Calculated properties

crystal  space group  functional  remark  excess enthalpy over a mechanical mixture of Cmmm Pb3CdSn2Te6 and Cmmm Pb3CdSn2Se6 [meV atom⁻¹]
Pb3CdSn2Te3Se3  No. 38  WC  doubtful: it includes the strain energy of another functional's geometry  23.43